Calculated properties

| Formula | Case | Theory | Remark | Result |
|---|---|---|---|---|
| gaseous Si(vinyl)4 | name: tetravinylsilane | G0W0@ωB97X-D3(BJ)//ωB97X-D3(BJ) | - | binding energy of occupied level 7 (counted from the highest, with levels of like energy grouped) 15.6 eV; binding energy of occupied level 8 (counted from the highest, with levels of like energy grouped) 16.6 eV; binding energy of occupied level 9 (counted from the highest, with levels of like energy grouped) 18.8 eV; binding energy of occupied level 10 (counted from the highest, with levels of like energy grouped) 19.7 eV |
| gaseous SiH2Br2 | name: dibromosilane | G0W0@ωB97X-D3(BJ)//ωB97X-D3(BJ) | not checked against measurements | binding energy of occupied level 7 (counted from the highest, with levels of like energy grouped) 24.3 eV; binding energy of occupied level 8 (counted from the highest, with levels of like energy grouped) 25.0 eV |
| gaseous C3H8 | name: propane | G0W0@ωB97X-D3(BJ)//ωB97X-D3(BJ) | - | binding energy of occupied level 7 (counted from the highest, with levels of like energy grouped) 19.8 eV |